Task: estimate the r2SCAN result for V on W's site in amorphous W36Si14N50 (mean over sites) (remark: not checked against measurements; a learned potential made the glass; sites were chosen for an easy hop of the host's atom).
Answer: barrier to jump into a neighbouring W vacancy 0.84 eV

Task: estimate the r2SCAN result for Sb_W in a-Ru46W28N26 (average over sites) (remark: not checked against measurements; a learned potential made the glass; some hops end in hardly any well; only 2 sites gave a value; sites were chosen for an easy hop of the host's atom).
Answer: barrier to jump into a neighbouring W vacancy 1.25 eV

Task: estimate the r2SCAN result for Ga_W in a-Ru46W28N26 (average over sites) (remark: not checked against measurements; a learned potential made the glass; some hops end in hardly any well; only 2 sites gave a value; sites were chosen for an easy hop of the host's atom).
Answer: barrier to jump into a neighbouring W vacancy 0.32 eV